DFT results

Calculations on tetragonal Fe1 Pt4(110) surface (space group I4/m, No. 87) (4.3 Å film) with DFT-PBEsol yield a surface energy γ of 2.5 J m⁻².